First-principles data

| formula | system | method | remark | lowest principal value of the defect elastic dipole, q = +1, Fermi energy at the valence-band maximum (expansion positive) [eV] | median eigenvalue of Pij for q = +1 and EF = Ev (positive = lattice expansion) [eV] | highest principal component of the elastic dipole tensor, P_max (charge state +1, Fermi level at the valence band maximum, positive for expansion of the host) [eV] |
|---|---|---|---|---|---|---|
| 4H-carborundum | complex formed by substitutional vanadium on the silicon site and a carbon vacancy, in its lowest form at each charge | DD-r2SCAN | not checked against measurements | -4.5 | 3.1 | 3.1 |